{"compound": "h-boron nitride", "system": "B–vacancy complex (B_N–v_N), at the measured lattice, charge 0, spin 1/2, about Cs symmetry, nucleus: B with 2 N at 1.44 to 1.47 Å and 1 B at 1.63 Å, 1.63 Å from the atom with the most spin", "method": "r²SCAN on HSE06 geometries", "remark": "in a test radical the isotropic part was over 25% off the all-electron value", "isotropic hyperfine parameter a for ¹¹B [MHz]": -12.5, "A_dip(¹¹B) (A∥ = A_iso + 2A_dip) [MHz]": 3.10}
{"compound": "4H-silicon carbide", "system": "B–Cl complex (B_C–Cl_C), 4H polytype, charge -1, spin 1/2, on the hexagonal site of C and the quasi-cubic site of C, about C1 symmetry, nucleus: B with 4 Si at 1.86 to 1.93 Å, part of the defect, 5.34 Å from the atom with the most spin", "method": "DFT-HSE06", "remark": "in a test radical the isotropic part was over 25% off the all-electron value", "isotropic hyperfine parameter a for ¹¹B [MHz]": 0.03, "A_dip(¹¹B) (A∥ = A_iso + 2A_dip) [MHz]": 0.21}